intermetallic V₆CrRh (Cmmm)
functional: r²SCAN
incompressibility: 179 GPa